compound & system & functional & remark & Zr 3d5/2 core-electron binding energy (CEBE) from the adsorbate-free substrate's vacuum level on a scale anchored to one measured line [eV] \\
\hline
hydroxyl-covered monoclinic ZrO$_{2}$(-111) with a bridging OH density of 4.5 × 10¹⁴ cm⁻² & surface Zr atom (bonded to 6 O, and to C of the adsorbate; 1.6 Å below the adsorbate-free surface's top heavy atom) beside the adsorbed product of the step OH* + aniline → NHPh* + H2O, coverage 0.75 per nm² & HSE06 ΔSCF on r2SCAN+rVV10 geometries & its lab check passed, but had no case like this; its calibration, in a metal, may not carry over; the product may have lower forms; less sure for a transition metal in a compound & 185.76 \\